First-principles data

## Cu₂SiSeS₂(100) surface [Imm2]
r²SCAN results
surface energy: 0.35 J m-2

## Hf₂N (dihafnium nitride) [P4₂/mnm], (110) surface plane
r²SCAN results
surface energy: 2.39 J m-2

## Y₂Zn₃(101) surface [Immm]
r²SCAN results
surface energy: 1.29 J m-2

## luzonite-type In₀.₇₅Ga₀.₂₅As(310) surface [P4̄3m]
r2SCAN+rVV10 results
surface energy: 0.95 J m-2

## BaCu₂Zn₃(100) surface [Cmcm]
r2SCAN+rVV10 results
surface energy: 1.09 J m-2

## Zr₃Fe₄Si₄(114) surface [Immm]
r²SCAN results
surface energy: 2.13 J m-2

## Ag8Cd15Ga8SnS32 [P1], (11-1) surface
r²SCAN results
surface energy: 0.37 J m-2

## MnNi₂(114) surface [I4₁/amd]
r²SCAN results
surface energy: 2.24 J m-2

## Fe4RhAl2 [R-3m], (01-15) surface
r²SCAN results
surface energy: 2.21 J m-2

## La₂Pd₄GaGe₃(001) surface [P4mm]
r²SCAN results
surface energy: 1.07 J m-2

## ordered Ta₀.₅Nb₀.₅O₂(100) surface [C2/m]
r²SCAN results
surface energy: 1.24 J m-2

## Pd7Se4 [P21212], (221) surface
r²SCAN results
surface energy: 0.87 J m-2

## LaAu₂(031) surface [Imma]
PBEsol results
surface energy: 1.02 J m-2

## ScAl7N8 [Cm], (001) surface
r2SCAN+rVV10 results
surface energy: 2.23 J m-2

## Mg₃Al₂Ge₃(001) surface [Pnma]
r²SCAN results
surface energy: 0.75 J m-2

## Bi₁₇In₆AlO₃₆(1̄11) surface [P1]
r²SCAN results
surface energy: 0.49 J m-2

## Ba5Sb2O2 [Cc], (100) surface
r²SCAN results
remark: may be polar
surface energy: 0.40 J m-2

## Mg₃Rh₄As(114) surface [I4/mmm]
r²SCAN results
surface energy: 1.57 J m-2

## Pd₂SnSb(101̄2) surface [P6̄m2]
r²SCAN results
surface energy: 1.00 J m-2

## Mg₃Si₄O₁₀(O₂) [Cc], (010) surface plane
r²SCAN results
surface energy: 1.68 J m-2

## Cd₂GeO₄ (cadmium orthogermanate) [R3̄], (213̄1) surface plane
r²SCAN results
surface energy: 0.78 J m-2

## PtBe₈Ge₇As₁₆(001) surface [I4̄]
r²SCAN results
surface energy: 1.08 J m-2

## La5Ru2 [C2/c], (111) surface
r²SCAN results
surface energy: 0.73 J m-2

## MgGa2GeN4 [I-42m], (103) surface
r2SCAN+rVV10 results
surface energy: 2.54 J m-2